DFT results

Q: What does HSE06 hybrid DFT give for a B_Ga center in rhombohedral ZnInGaO4 in R3m (remark: the carriers may be the host's own; a charge may not be stable)?
A: The highest stable charge is 2 e.

Task: estimate the ωB97M-V//r2SCAN+rVV10 result for the etch step (*O)2SiF2 + HF(g) → (*O)SiF3 + *OH (HF breaking the Si-O back bond; once the site has reacted with 1 HF) on OH-terminated a-SiO2, 4.1 OH/nm² (initial bond lengths at one Si site: Si–F 1.57 and 1.57 Å, Si–O 1.61 and 1.61 Å, cell area 1.45 nm²) (remark: not checked against measurements; one patch of a glass that a learned potential made; one site of one small amorphous model; the surface is metastable, as it has a lower form).
Answer: adsorption energy before reaction (negative if bound) -0.66 eV, reaction energy (from the separated reactants to the product) -0.53 eV and reaction energy (from the separated reactants to the product, at the best site found) -0.58 eV